DFT results

According to r2SCAN+rVV10, the reaction iPrOH → OiPr* + H* (by O-H scission, opening one of the surface's Si-O bonds; iPrOH = isopropanol) on a-SiO₂ with an OH site density of 4.1 sites/nm² (surface cell area 1.45 nm²) (remark: one patch of a glass that a learned potential made; the slab has a lower form) has an interatomic distance across the newly formed H–O bond in the relaxed product of 0.97 Å and an interatomic distance across the newly formed O–Si bond in the relaxed product of 1.62 Å.
According to r2SCAN+rVV10, the reaction nPrCOOH → C4H7O2* + H* (by O-H scission; nPrCOOH = butanoic acid) on a-HfO₂ with an OH site density of 6.7 sites/nm² (surface cell area 1.19 nm²) (remark: one patch of a glass that a learned potential made; other bonds change too) has an interatomic distance across the newly formed H–O bond in the relaxed product of 0.98 Å and an interatomic distance across the newly formed O–Hf bond in the relaxed product of 2.26 Å.
According to r2SCAN+rVV10, the reaction APTES → C9H22NO3Si* + H* (by N-H scission; APTES = (3-aminopropyl)triethoxysilane) on a-Al₂O₃ with an OH site density of 7.2 sites/nm² (surface cell area 1.11 nm²) (remark: one patch of a glass that a learned potential made; the slab has a lower form) has an interatomic distance across the newly formed H–O bond in the relaxed product of 0.98 Å and an interatomic distance across the newly formed N–Al bond in the relaxed product of 1.80 Å.